Within r2SCAN+rVV10, tetragonal LaNi2B2C (100) (I4/mmm) (d_slab = 5.7 Å) (remark: doubtful: it includes the strain energy of another functional's geometry) is found to have a surface energy of 2.1 J m-2.

α-Al2O3 (10-11) (d_slab = 6.0 Å) was studied in PBE, where its surface energy equals 1.1 J m-2. Experimentally, Al2O3 (R-3c) has a mean surface energy of 1 J/m² (from equilibrium with liquid nickel, sessile drop).

Within PET-OMAD-S (machine-learned potential), monoclinic SiO2 (100) (P21) (d_slab = 13.0 Å) is found to have a surface energy of 1.7 J m-2. Experiment gives SiO2 (phase not stated) a mean surface energy of 0.2577 J/m² (powder, filler surface in air, sum of dispersion and polar components, gravimetric wetting measurement).

Within revPBE, cubic TlI (001) (Fm-3m) (d_slab = 10.7 Å) is found to have a surface energy of 0.0 J m-2.

The (11-20) surface of MgHg2S3 (P3m1) (6.2 Å film) was studied in PBEsol, where its surface energy equals 0.4 J m-2.

tetragonal Mg2CdO3 (110) (I4/mmm) (d_slab = 8.9 Å) was studied in PET-OMat-S+D3(BJ) (machine-learned potential), where its surface energy equals 0.8 J m-2.

Within r2SCAN, cubic InGa (110) (Pm-3m) (d_slab = 7.5 Å) is found to have a surface energy of 0.3 J m-2.

hexagonal GeSb2Te4 (10-11) (d_slab = 7.5 Å) was studied in r2SCAN (remark: doubtful: it includes the strain energy of another functional's geometry), where its surface energy equals 0.2 J m-2.

A-type Y2O3 (11-20) (d_slab = 9.2 Å) was studied in r2SCAN+D3(BJ)-ATM, where its surface energy equals 1.8 J m-2. In the lab, Y2O3 (cubic, Ia-3) shows a mean surface energy of 1.66 J/m² (surface enthalpy).

Within PBE, the (001) surface of orthorhombic LaTiO3 (Pnma) (11.0 Å film) (remark: doubtful: it includes the strain energy of another functional's geometry) is found to have a surface energy of 1.1 J m-2.

The (11-20) surface of NbZrN2 (P-6m2) (4.6 Å film) was studied in PBEsol, where its surface energy equals 2.7 J m-2.

Within PET-OMat-S (machine-learned potential), orthorhombic SnGeN2 (010) (Ima2) (d_slab = 11.7 Å) is found to have a surface energy of 1.0 J m-2.

trigonal Ti2NbAl3 (10-10) (P-3m1) (d_slab = 15.6 Å) was studied in PBE (remark: doubtful: it includes the strain energy of another functional's geometry), where its surface energy equals 1.9 J m-2.

Within SevenNet-0 (machine-learned potential), the (010) surface of VW3Si8 (Immm) (7.9 Å film) is found to have a surface energy of 1.2 J m-2.

Within PBE, the (11-20) surface of Al2NP (R3m) (10.3 Å film) (remark: doubtful: it includes the strain energy of another functional's geometry) is found to have a surface energy of 0.3 J m-2.

Within PBE, rhombohedral ScInAl2N4 (11-20) (R-3m) (d_slab = 6.2 Å) is found to have a surface energy of 1.9 J m-2.